Co$_{2}$MnSe$_{4}$ (cobalt manganese selenide) (#227)
functional: HSE
theoretical electronic band gap: 1.29 eV

YScSe$_{3}$ (yttrium scandium selenide) (#161)
functional: HSE
theoretical lowest direct bandgap: 2.51 eV
theoretical band gap with SOC: 2.28 eV
theoretical direct band gap with SOC: 2.39 eV